With B3LYP, we obtain for hexagonal-diamond Ge (P6₃/mmc, #194) (uniaxially strained by -3% along [1-100]) a calculated E_gap of 0.81 eV. With GGA-PBEsol, we obtain for Al5P4As (Imm2) a formation energy from the elements of -0.55 eV/atom. With GGA-PBEsol, we obtain for Pb₂MgSnTe₄ (R3m, #160) a hole effective mass m_h* harmonically averaged over directions of 0.121 m0. With HSE, we obtain for CaAl (P63/mmc) (remark: doubtful) a N(E) within ~0.2 eV of E_F of 0.291 states/eV per atom. With SCAN, we obtain for Fe₃PdP (Pm-3m, #221) a net spin moment of 1.70 μ_B/atom. With GGA-PBEsol, we obtain for Sc₃NiAu₂ (P4/mmm, #123) a N(E) within ~0.2 eV of E_F of 0.781 states/eV per atom, an unscreened plasma energy averaged over polarisation directions of 5.412 eV, an ω_p (basal plane) of 5.749 eV, a direction-averaged ρλ of 9.277 10⁻¹⁶ Ω m², a basal-plane ρλ of 8.621 10⁻¹⁶ Ω m² and a bulk resistivity × MFP, c direction of 10.94 10⁻¹⁶ Ω m². With GGA-PBEsol, we obtain for ThCr2Si2-type SrCo₂Si₂ (I4/mmm, #139) an ab-plane electron-phonon resistivity at room temperature of 21.26 uOhm cm, a 300 K lattice-scattering resistivity along c of 13.54 uOhm cm, an electron-phonon mass enhancement parameter λ of 0.219 and an electronic mean free path at room temperature of 10.98 nm. With r²SCAN, we obtain for BaVSbO6 (P312) a mean atomic volume of 14.9 Å^3/atom.